Computed values

PBEsol run on TiMnSb in P4/nmm finished: volume = 16.7 Å³ per atom
TASK run on rock-salt CaSe finished: calculated band gap = 3.45 eV [observed: band gap = 3.85 eV (NaCl type, single crystal, 2 K, indirect, X conduction band to Gamma valence band)]
r²SCAN run on LiIrSe2 in R-3m, (11-20) biaxial strain, ε = -3% (remark: without LO-TO splitting) finished: top optical phonon = 243 cm⁻¹
PBEsol run on Na3WO3F3 in R3 finished: energy of formation = -2.52 eV per atom